Simulation summary

compound & symmetry & case & method & longest center-to-vertex distance in the Ru coordination polyhedron [Å] & mean strain normal to the load axis [%] \\
\hline
Ru3Pt & Pmm2 & +1.6% uniaxial strain along [010] & GGA-PBEsol & 2.742 & -0.415 \\
ruthenium cobalt iridium silicide (RuCoIr$_2$Si$_8$) & P2/m, monoclinic & +1.5% uniaxial strain parallel to [010] & GGA-PBE & 2.495 & -0.639 \\